Computed values

## largely disordered PdZr gate on ZrO$_2$, with 2 O/nm² at the interface
r²SCAN results
remark: a learned potential made the glass; this method failed its lab check
effective work function: 3.878 eV

## tetragonal Ba$_3$TiS$_5$(001) covered by tetragonal MnIr(110)
r2SCAN+rVV10 results
remark: this method failed a lab check: work of separation
work of separation: 1.46 J/m²